Calculated properties

* diamond (carbon), Cᵢ-Hᵢ, charge 0, spin 1/2, about Cs symmetry, nucleus: C with 4 C at 1.49 to 1.56 Å, 2.21 Å from the atom with the most spin, mean of 2 alike: DD-PBE0 on HSE06 geometries isotropic ¹³C hyperfine coupling a 36.8 MHz, axial ¹³C hyperfine coupling b (A∥ = a + 2b) 3.35 MHz, net spin on the atom (in its Voronoi cell) 0.029 electrons
* 4H-silicon carbide (P6₃mc, No. 186), Cl(C)-V(Si), 4H polytype, charge 0, spin 1/2, on the hexagonal site of C and the quasi-cubic site of Si, about C1 symmetry, nucleus: C with 4 Si at 1.87 to 1.90 Å, 2.93 Å from the atom with the most spin: DD-PBE0 on HSE06 geometries isotropic ¹³C hyperfine coupling a 13.3 MHz, axial ¹³C hyperfine coupling b (A∥ = a + 2b) 3.09 MHz, net spin on the atom (in its Voronoi cell) 0.028 electrons
* monoclinic HfZrO₄ (HZO) (Pc, No. 7), C(O)-V(O), polar orthorhombic phase, Hf and Zr in alternate (001) planes, charge +1, spin 1/2, on the O site with 2 Hf and 2 Zr at a mean 2.19 Å and the O site with 2 Hf and 2 Zr at a mean 2.19 Å, about C1 symmetry, nucleus: C with 2 Hf at 2.15 to 2.19 Å and 2 Zr at 2.32 to 2.45 Å, part of the defect and with the most spin: r2SCAN on HSE06 geometries (remark: this charge is never the stable one; in a test radical the isotropic part was over 25% off the all-electron value) isotropic ¹³C hyperfine coupling a 92.0 MHz, axial ¹³C hyperfine coupling b (A∥ = a + 2b) 58.6 MHz
* low quartz (silica), C(Si)-F(O), charge 0, spin 1/2, about C1 symmetry, nucleus: C with 3 O at 1.34 to 1.37 Å, part of the defect and with the most spin: DD-PBE0 on HSE06 geometries isotropic ¹³C hyperfine coupling a 485 MHz, axial ¹³C hyperfine coupling b (A∥ = a + 2b) 72.9 MHz, net spin on the atom (in its Voronoi cell) 0.688 electrons
* α-alumina, C(O) center, charge 0, spin 1, about C2 symmetry, nucleus: C with 4 Al at 1.94 to 2.09 Å, part of the defect and with the most spin: PBEsol on HSE06 geometries isotropic ¹³C hyperfine coupling a 27.8 MHz, axial ¹³C hyperfine coupling b (A∥ = a + 2b) -32.3 MHz, net spin on the atom (in its Voronoi cell) 1.352 electrons
* Si (silicon), C(Si)-Pt(Si), charge -1, spin 1/2, about Cs symmetry, nucleus: C with 3 Si at 1.93 Å and 1 Pt at 2.19 Å, part of the defect, 2.19 Å from the atom with the most spin: DD-PBE0 on HSE06 geometries isotropic ¹³C hyperfine coupling a -4.48 MHz, axial ¹³C hyperfine coupling b (A∥ = a + 2b) 2.12 MHz, net spin on the atom (in its Voronoi cell) 0.023 electrons
* monoclinic zirconia, C(O) center, charge +2, spin 1, on the O site with 3 Zr at a mean 2.09 Å, about C1 symmetry, nucleus: C with 1 O at 1.32 Å and 3 Zr at 2.37 to 2.44 Å, part of the defect and with the most spin: PBEsol on HSE06 geometries (remark: this charge is never the stable one; the ground state is unsure) isotropic ¹³C hyperfine coupling a 57.8 MHz, axial ¹³C hyperfine coupling b (A∥ = a + 2b) -27.4 MHz, net spin on the atom (in its Voronoi cell) 1.098 electrons
* cubic BN (boron nitride) (F-43m, No. 216), C(N) center, charge 0, spin 1/2, about C3v symmetry, nucleus: C with 4 B at 1.56 to 1.74 Å, part of the defect and with the most spin: r2SCAN on HSE06 geometries (remark: in a test radical the isotropic part was over 25% off the all-electron value) isotropic ¹³C hyperfine coupling a 38.7 MHz, axial ¹³C hyperfine coupling b (A∥ = a + 2b) 40.2 MHz